First-principles data

low quartz (SiO2), Mg dopant on a Si site adjacent to H at an interstitial site, charge 0, spin 1/2, about C1 symmetry, nucleus: O with 1 Si at 1.61 Å and 1 Mg at 1.89 Å, with the most spin
functional: hybrid DFT (HSE06)
PAW-sphere p spin population of the atom: 0.401 electrons

monoclinic HfO2 (space group P21/c), F dopant on an O site adjacent to an O monovacancy, charge -2, spin 1/2, on the O site with 4 Hf at a mean 2.20 Å and the O site with 3 Hf at a mean 2.08 Å, about C1 symmetry, nucleus: O with 3 Hf at 2.02 to 2.11 Å, 3.63 Å from the atom with the most spin
functional: hybrid DFT (HSE06)
PAW-sphere p spin population of the atom: 0.007 electrons